Formula  Symmetry  System  Method  μe along the stress axis at 300 K [cm²/Vs]
Al2PSb  P-4m2  -1% axial strain in the [100] direction  PBEsol on HSE06 bands + spin-orbit coupling  536.6